Relaxed structures from a DFT study of the aqueous cleavage of the Ge-Si bond of GeH2(OH)-SiH3 (a cluster model of SiGe) by water (helped by NH3); 3 further explicit waters

They can include metastable forms and fragments. Learned potentials proposed many of the starting structures.

The reactants' complex (1 Ge, 17 H, 1 N, 5 O and 1 Si atoms, singlet), relaxed in B3LYP-D4 in a continuum of water:
25
pbc="F F F"
O 0.7 -0.331 -0.659
Ge 0.544 -1.501 -2.059
Si -1.776 -2.074 -2.221
O -0.995 1.776 -0.72
N -0.14 -1.313 1.694
O 2.807 1.176 0.077
O 1.65 1.725 2.594
O -1.083 2.084 2.005
H 0.39 -0.737 0.227
H 1.084 -0.701 -3.257
H 1.463 -2.704 -1.757
H -2.012 -3.006 -3.354
H -2.573 -0.838 -2.43
H -2.212 -2.721 -0.957
H -0.379 0.996 -0.759
H -1.825 1.457 -1.105
H -0.981 -0.812 1.99
H -0.374 -2.309 1.686
H 0.557 -1.177 2.429
H -1.114 2.015 1.017
H 2.809 1.968 -0.481
H 0.698 1.862 2.395
H 2.066 1.561 1.719
H 2.065 0.616 -0.275
H -1.369 2.988 2.201

The products' complex (1 Ge, 17 H, 1 N, 5 O and 1 Si atoms, singlet), relaxed in B3LYP-D4 in a continuum of water:
25
pbc="F F F"
O -1.414 -1.255 -0.832
Ge 0.039 -2.005 -1.614
Si -0.55 2.224 1.654
O -1.189 -1.255 1.917
N 1.941 -1.111 1.407
O 1.462 -0.961 -1.245
O 0.957 1.57 -2.105
O -1.758 1.194 -2.033
H -1.615 -0.37 -1.23
H -0.113 -1.978 -3.137
H 0.179 -3.369 -0.933
H -0.555 1.908 3.104
H -1.859 1.865 1.059
H -0.318 3.68 1.476
H -1.301 -1.244 0.935
H -1.514 -2.125 2.189
H 1.002 -1.192 1.813
H 2.482 -1.92 1.72
H 2.378 -0.283 1.818
H 0.533 1.473 0.981
H 1.208 0.676 -1.751
H 1.697 -1.006 -0.253
H 1.285 2.202 -1.449
H -2.177 1.84 -1.444
H -0.798 1.44 -2.049

An intermediate (1 Ge, 17 H, 1 N, 5 O and 1 Si atoms, singlet), relaxed in B3LYP-D4 in a continuum of water:
25
pbc="F F F"
O 0.739 2.58 0.5
Ge 0 1.206 -0.781
Si 2.056 0.006 -1.016
O 1.412 0.993 2.488
N -0.15 -1.325 2.286
O -0.952 -0.327 -1.894
O -0.827 -2.349 -0.233
O -3.537 0.252 -2.083
H 1.493 3.054 0.118
H -0.39 2.245 -1.851
H -1.043 0.858 0.291
H 2.064 -1.195 -0.139
H 2.233 -0.459 -2.419
H 3.236 0.839 -0.655
H 1.214 1.651 1.748
H 2.366 0.83 2.441
H -0.387 -1.66 1.316
H 0.458 -0.467 2.275
H -1.02 -1.108 2.785
H -0.894 -1.611 -0.922
H -0.551 -0.462 -2.765
H 0.335 -2.074 2.792
H -1.71 -2.746 -0.196
H -3.59 1.218 -2.054
H -2.555 0.05 -2.032

An intermediate (1 Ge, 17 H, 1 N, 5 O and 1 Si atoms, singlet), relaxed in B3LYP-D4 in a continuum of water:
25
pbc="F F F"
O 0.53 1.333 -1.012
Ge 1.504 1.952 0.382
Si 1.649 -1.355 -2.69
O 1.254 0.831 1.78
N 0.435 -1.643 0.666
O -2.162 1.095 -0.952
O -1.229 0.916 2.911
O -2.255 -0.769 0.986
H 0.892 0.486 -1.414
H 2.997 1.856 0.061
H 0.915 3.328 0.697
H 1.756 -2.875 -2.6
H 0.964 -1.29 -4.051
H 3.073 -1.089 -3.165
H 0.369 0.958 2.212
H -0.597 -1.534 0.756
H 0.738 -2.552 1.028
H 0.711 -1.546 -0.338
H 0.883 -0.859 1.189
H -1.175 1.207 -0.999
H -2.429 0.826 -1.844
H -1.685 1.768 2.842
H -1.698 0.32 2.278
H -2.337 -0.135 0.223
H -3.105 -1.23 1.054
